Within r2SCAN, an In atom (bonded to 6 O; 3.54 Å from the defect) at interstitial H (charge -1; as a hydroxyl; nearest metals Ga at 2.3 Å, Ga at 2.5 Å, In at 2.6 Å, In at 3.1 Å and In at 3.2 Å) in a-In–Ga–Zn–O with cation ratio In:Ga:Zn = 3:2:1 (remark: not checked against measurements; a learned potential made the glass; metals trap two of the electrons, and in HSE06 such forms are almost never as stable as charge +1; includes a lasting rearrangement of the glass; without the cell's charged background, about 0.2 eV higher per unit of positive charge; with the core hole its sign may differ) is found to have an initial-state In 1s binding-energy shift (relative to its element's mean in the defect-free film) of 0.13 eV and an initial-state In 1s binding-energy shift (relative to the same atom without the defect) of -0.05 eV. An In atom (bonded to 5 O; 2.74 Å from the defect) at interstitial H (charge +1; as a hydroxyl; nearest metals In at 2.4 Å, Zn at 2.4 Å, In at 2.7 Å, Zn at 2.7 Å and In at 2.7 Å) in amorphous indium zinc oxide with an atomic In:Zn ratio of 1:1 was studied in r2SCAN (remark: not checked against measurements; a learned potential made the glass; without the cell's charged background, about 0.2 eV higher per unit of positive charge; with the core hole its sign may differ), where its initial-state In 1s binding-energy shift (relative to its element's mean in the defect-free film) equals -0.24 eV and its initial-state In 1s binding-energy shift (relative to the same atom without the defect) equals 0.04 eV. An In atom (bonded to 6 O; to 5 O without the defect; 2.86 Å from the defect) at interstitial H (charge -1; as a hydroxyl; nearest metals In at 2.5 Å, In at 2.5 Å, In at 2.6 Å, In at 2.9 Å and In at 2.9 Å) in amorphous In-Zn oxide (In:Zn = 5:1) was studied in r2SCAN (remark: not checked against measurements; a learned potential made the glass; the structure isn't a minimum in HSE06; it may ionize in a larger cell; metals trap two of the electrons, and in HSE06 such forms are almost never as stable as charge +1; includes a lasting rearrangement of the glass; without the cell's charged background, about 0.2 eV higher per unit of positive charge; with the core hole its sign may differ), where its initial-state In 1s binding-energy shift (relative to its element's mean in the defect-free film) equals -0.06 eV and its initial-state In 1s binding-energy shift (relative to the same atom without the defect) equals -0.13 eV. An In atom (bonded to 5 O; 3.73 Å from the defect) at an O vacancy (charge +2; the missing O was bonded to 4 In; nearest metals In at 2.2 Å, In at 2.5 Å, In at 2.6 Å, In at 2.7 Å and In at 3.1 Å) in a-In–Ga–Zn–O with cation ratio In:Ga:Zn = 3:1:1 was studied in r2SCAN (remark: not checked against measurements; a learned potential made the glass; without the cell's charged background, about 0.2 eV higher per unit of positive charge; with the core hole its sign may differ), where its initial-state In 1s binding-energy shift (relative to its element's mean in the defect-free film) equals 0.07 eV and its initial-state In 1s binding-energy shift (relative to the same atom without the defect) equals 0.17 eV. Within r2SCAN, an In atom (bonded to 5 O; 3.48 Å from the defect) at interstitial H (charge -1; as H on metal; nearest metals Ga at 1.6 Å, Ga at 1.8 Å, Ga at 2.9 Å, Ga at 3.1 Å and In at 3.2 Å) in amorphous In-Ga oxide (In:Ga = 1:2) (remark: not checked against measurements; a learned potential made the glass; usually not the lowest form at this charge; includes a lasting rearrangement of the glass; without the cell's charged background, about 0.2 eV higher per unit of positive charge; with the core hole its sign may differ) is found to have an initial-state In 1s binding-energy shift (relative to its element's mean in the defect-free film) of -0.37 eV and an initial-state In 1s binding-energy shift (relative to the same atom without the defect) of -0.05 eV. An In atom (bonded to 3 O and 2 H; to 5 O without the defect; 1.86 Å from the defect) at an O vacancy with two H 4.1 and 4.2 Å away (charge 0; as two H on metals; the missing O was bonded to 4 In; the metals nearest to the vacant site are In at 2.3 Å, In at 2.6 Å, In at 2.6 Å, In at 2.8 Å and Zn at 3.0 Å) in amorphous indium zinc oxide with an atomic In:Zn ratio of 1:2 was studied in r2SCAN (remark: not checked against measurements; a learned potential made the glass; with the core hole its sign may differ), where its initial-state In 1s binding-energy shift (relative to its element's mean in the defect-free film) equals 0.38 eV and its initial-state In 1s binding-energy shift (relative to the same atom without the defect) equals 0.14 eV. Within r2SCAN, an In atom (bonded to 5 O; 3.20 Å from the defect) at interstitial H (charge -1; as H on metal; nearest metals In at 1.8 Å, In at 2.0 Å, Ga at 2.8 Å, Ga at 2.8 Å and In at 3.2 Å) in amorphous indium gallium oxide with an atomic In:Ga ratio of 1:5 (remark: not checked against measurements; a learned potential made the glass; usually not the lowest form at this charge; includes a lasting rearrangement of the glass; without the cell's charged background, about 0.2 eV higher per unit of positive charge; with the core hole its sign may differ) is found to have an initial-state In 1s binding-energy shift (relative to its element's mean in the defect-free film) of 0.18 eV and an initial-state In 1s binding-energy shift (relative to the same atom without the defect) of 0.09 eV. An In atom (neighbours O at 2.05, 2.11, 2.17, 2.25, 2.27 and 2.55 Å; nearest metal Zn at 3.14 Å; 2.74 Å from the defect) at interstitial H (charge +1; as a hydroxyl; nearest metals Zn at 2.4 Å, In at 2.6 Å, In at 2.7 Å, Zn at 2.9 Å and Zn at 3.0 Å) in a-In–Ga–Zn–O with cation ratio In:Ga:Zn = 1:1:2 was studied in r2SCAN (remark: not checked against measurements; a learned potential made the glass; without the cell's charged background, about 0.2 eV higher per unit of positive charge; with the core hole its sign may differ), where its initial-state In 1s binding-energy shift (relative to its element's mean in the defect-free film) equals 0.41 eV and its initial-state In 1s binding-energy shift (relative to the same atom without the defect) equals 0.45 eV. Within r2SCAN, an In atom (bonded to 4 O; to 5 O without the defect; 2.56 Å from the defect) at an O vacancy (charge +2; the missing O was bonded to 2 In and 2 Zn; nearest metals In at 2.1 Å, Zn at 2.2 Å, In at 2.6 Å, Zn at 2.8 Å and In at 3.4 Å) in a-In–Ga–Zn–O with cation ratio In:Ga:Zn = 5:1:3 (remark: not checked against measurements; a learned potential made the glass; without the cell's charged background, about 0.2 eV higher per unit of positive charge; with the core hole its sign may differ) is found to have an initial-state In 1s binding-energy shift (relative to its element's mean in the defect-free film) of 0.51 eV and an initial-state In 1s binding-energy shift (relative to the same atom without the defect) of 0.55 eV. An In atom (neighbours O at 2.03, 2.15, 2.24, 2.35 and 2.53 Å; H at 1.88 Å; nearest metal Zn at 3.10 Å; 1.86 Å from the defect) at an O vacancy holding one H (charge +1; as H on metal; the missing O was bonded to 2 In and 1 Ga; nearest metals In at 1.9 Å, In at 2.1 Å, Ga at 2.8 Å, Zn at 3.3 Å and Ga at 3.4 Å) in amorphous In-Ga-Zn oxide (In:Ga:Zn = 1:3:2) was studied in r2SCAN (remark: not checked against measurements; a learned potential made the glass; without the cell's charged background, about 0.2 eV higher per unit of positive charge; with the core hole its sign may differ), where its initial-state In 1s binding-energy shift (relative to its element's mean in the defect-free film) equals 0.54 eV and its initial-state In 1s binding-energy shift (relative to the same atom without the defect) equals 0.62 eV. An In atom (bonded to 4 O; 2.78 Å from the defect) at interstitial H (charge -1; as H on metal; nearest metals Zn at 1.6 Å, Ga at 1.8 Å, In at 2.8 Å, In at 3.1 Å and In at 3.3 Å) in a-In–Ga–Zn–O with cation ratio In:Ga:Zn = 2:1:2 was studied in r2SCAN (remark: not checked against measurements; a learned potential made the glass; usually not the lowest form at this charge; without the cell's charged background, about 0.2 eV higher per unit of positive charge; with the core hole its sign may differ), where its initial-state In 1s binding-energy shift (relative to its element's mean in the defect-free film) equals 0.06 eV and its initial-state In 1s binding-energy shift (relative to the same atom without the defect) equals -0.08 eV. An In atom (bonded to 5 O; 3.37 Å from the defect) at an O vacancy holding one H (charge +1; as H on metal; the missing O was bonded to 4 In; nearest metals In at 1.9 Å, In at 2.2 Å, In at 2.2 Å, In at 2.7 Å and In at 3.4 Å) in amorphous-phase In2O3 was studied in r2SCAN (remark: not checked against measurements; a learned potential made the glass; without the cell's charged background, about 0.2 eV higher per unit of positive charge; with the core hole its sign may differ), where its initial-state In 1s binding-energy shift (relative to its element's mean in the defect-free film) equals 0.39 eV and its initial-state In 1s binding-energy shift (relative to the same atom without the defect) equals 0.13 eV. An In atom (with a share of the trapped electrons; neighbours O at 2.07, 2.24, 2.24 and 2.61 Å; nearest metal Zn at 2.80 Å; 2.66 Å from the defect) at interstitial H (charge -1; as a hydroxyl; nearest metals Zn at 2.5 Å, In at 2.7 Å, Zn at 2.7 Å, Zn at 2.8 Å and In at 3.1 Å) in amorphous In-Ga-Zn oxide (In:Ga:Zn = 2:1:3) was studied in r2SCAN (remark: not checked against measurements; a learned potential made the glass; metals trap two of the electrons, and in HSE06 such forms are almost never as stable as charge +1; includes a lasting rearrangement of the glass; without the cell's charged background, about 0.2 eV higher per unit of positive charge; with the core hole its sign may differ), where its initial-state In 1s binding-energy shift (relative to its element's mean in the defect-free film) equals 0.59 eV and its initial-state In 1s binding-energy shift (relative to the same atom without the defect) equals 0.51 eV. Within r2SCAN, an In atom (bonded to 5 O; 3.08 Å from the defect) at an O vacancy holding one H (charge -1; as H on metal; the missing O was bonded to 2 In and 2 Ga; nearest metals Ga at 1.8 Å, In at 2.4 Å, Ga at 2.5 Å, In at 3.1 Å and In at 3.3 Å) in a-In–Ga–Zn–O with cation ratio In:Ga:Zn = 2:3:1 (remark: not checked against measurements; a learned potential made the glass; it may ionize in a larger cell; metals trap two of the electrons, and in HSE06 such forms are almost never as stable as charge +1; without the cell's charged background, about 0.2 eV higher per unit of positive charge; with the core hole its sign may differ) is found to have an initial-state In 1s binding-energy shift (relative to its element's mean in the defect-free film) of 0.44 eV and an initial-state In 1s binding-energy shift (relative to the same atom without the defect) of 0.33 eV. An In atom (bonded to 6 O; 2.03 Å from the defect) at an O vacancy (charge +2; the missing O was bonded to 3 In and 1 Zn; nearest metals In at 2.0 Å, Zn at 2.4 Å, In at 2.5 Å, In at 2.6 Å and Zn at 3.2 Å) in amorphous indium zinc oxide with an atomic In:Zn ratio of 2:1 was studied in r2SCAN (remark: not checked against measurements; a learned potential made the glass; without the cell's charged background, about 0.2 eV higher per unit of positive charge; with the core hole its sign may differ), where its initial-state In 1s binding-energy shift (relative to its element's mean in the defect-free film) equals -0.34 eV and its initial-state In 1s binding-energy shift (relative to the same atom without the defect) equals 0.00 eV. An In atom (bonded to 6 O; 3.19 Å from the defect) at an O vacancy with one H 2.4 Å away (charge -1; as H on metal; the missing O was bonded to 2 Ga and 1 Zn; the metals nearest to the vacant site are Zn at 1.4 Å, Ga at 1.4 Å, Ga at 2.0 Å, Zn at 3.4 Å and Zn at 3.7 Å) in InGaZnO4 (amorphous, quench rate = 3 K/ps) was studied in r2SCAN (remark: not checked against measurements; a learned potential made the glass; it may ionize in a larger cell; metals trap two of the electrons, and in HSE06 such forms are almost never as stable as charge +1; without the cell's charged background, about 0.2 eV higher per unit of positive charge; with the core hole its sign may differ), where its initial-state In 1s binding-energy shift (relative to its element's mean in the defect-free film) equals 0.34 eV and its initial-state In 1s binding-energy shift (relative to the same atom without the defect) equals 0.15 eV.